Simulation summary

Calculations on BaCu2As2 (P4/nmm) (+3.6% shear strain between [001] and [100]) with HSE03 yield a density of states within about 0.2 eV of the Fermi level of 0.330 states/eV per atom, an energy relative to the unstrained cell of 4.685 meV/atom and a shear stress of 2.067 GPa.
With r2SCAN, we obtain for trigonal RuMo3C2N2 (P-3m1) a density of states within about 0.2 eV of the Fermi level of 0.349 states/eV per atom.
Calculations on orthorhombic NbAsS (Immm) (+1.5% uniaxial strain along [001]) with HSE06 yield a density of states within about 0.2 eV of the Fermi level of 0.565 states/eV per atom, an energy relative to the unstrained cell of 1.363 meV/atom and a uniaxial stress, positive in tension of 2.243 GPa.
With r2SCAN, we obtain for trigonal V5Mo (P-3m1) (+2.4% biaxial strain in the (0001) plane, other dimensions held) a density of states within about 0.2 eV of the Fermi level of 1.454 states/eV per atom, an energy relative to the unstrained cell of 20.48 meV/atom and a mean in-plane stress, positive in tension of 9.235 GPa.